Within r2SCAN+rVV10, a lone Ir adatom on an Mg-doped Ir(111) surface (1/4 of top-layer sites substituted) (remark: this method missed its lab check on metal adatoms; the added element's arrangement is assumed) is found to have an adsorption energy relative to the free atom (negative = bound) of -6.167 eV. Er on In's site in bixbyite In2O3 in Ia-3 (C2-symmetric In site, neutral, 1e20 defects/cm³) was studied in HSE06 (partly with r2SCAN force constants) + T-matrix and Boltzmann transport (remark: the same calculation in r2SCAN missed its lab check), where its phonon thermal conductivity at 300 K with the defect's mass mismatch but unchanged force constants equals 12.4 W/(m·K) and its lattice thermal conductivity κ_L at 300 K including only the force-constant perturbation of the defect equals 12.7 W/(m·K). Within r2SCAN-D4/SMD//B3LYP-D4 with no outer waters and a literature proton hydration energy, the aqueous equilibrium [Ce(C3H3O4)(H2O)7]²⁺ + H2O ⇌ [Ce(C3H2O4)(H2O)8]⁺ + H⁺ (ligand, in any protonation state: malonate) (remark: the same calculation in ωB97M-V/SMD missed its lab check; the method's mean absolute error on like measurements is 4.0 log units; Ce's f orbital was held fixed, which can move it by several kJ/mol) is found to have an acid dissociation exponent at 25 °C of 3.1. Within r2SCAN+rVV10, polar orthorhombic Hf0.5Zr0.5O2 with Ti substituting for 6.25% of the cations (on a (001) polar-phase template at -1% epitaxial strain, in its own energetically favored orientation, one Hf15Zr15Ti2O64 quasirandom configuration) (remark: not checked against measurements) is found to have a calculated energy band gap (counting any defect levels) of 3.42 eV. Within hybrid DFT (HSE06), iridium replacing silicon (IrSi) in alpha-quartz SiO2 in P3221, trigonal (total spin moment of 3 μB in the 0 charge state and 2 μB in the -1 charge state, with a metastable structure in the -1 charge state) (remark: such barriers missed their lab check, and real ones can be far lower) is found to have a Marcus barrier for conduction-band electron capture by the 0 charge state of 1.40 eV. A surface Ru atom (bonded to 9 Ru, and to Mo of the adsorbate; 0.1 Å below the adsorbate-free surface's top heavy atom) beside intact adsorbed MoO2Cl2 on bare Ru(0001) slab (coverage 0.99 × 10¹⁴ cm⁻²) was studied in r2SCAN on r2SCAN+rVV10 geometries (remark: partly dissociated, with a bond stretched by over 18%; at best metastable, as a reacted form is lower), where its net Bader charge of the ruthenium atom in the ground state equals -0.03 e and its q_Bader(Ru) with the core hole (hole charge included) equals -0.33 e. Within r2SCAN+rVV10, an M-phase (P21/c) ZrO2 (101) film with 12 layers of metal ions and vacuum on both sides (clean surface) (remark: not checked against measurements) is found to have an out-of-plane distance between metal-ion layers 1 and 2, numbered from each free surface and averaged over the two of 1.262 Å, an out-of-plane distance between metal-ion layers 2 and 3, numbered from each free surface and averaged over the two of 1.962 Å, an out-of-plane distance between metal-ion layers 3 and 4, numbered from each free surface and averaged over the two of 1.631 Å, an out-of-plane distance between metal-ion layers 4 and 5, numbered from each free surface and averaged over the two of 1.719 Å, an out-of-plane distance between metal-ion layers 5 and 6, numbered from each free surface and averaged over the two of 1.685 Å and an out-of-plane distance between metal-ion layers 6 and 7, numbered from each free surface and averaged over the two of 1.701 Å. monoclinic (P21/c) ZrO2 with N on 6.25% of the anion sites and compensating vacancies on 3.12% of the O sites (stress-free, Zr32O58N4 cell) was studied in DFT (PBEsol) (remark: not checked against measurements; the polar phase is strongly distorted; a more distorted form of the stress-free polar phase is lower), where its energy difference from the polar Pca2_1 phase, E − E(Pca2_1) equals -70.5 meV per formula unit.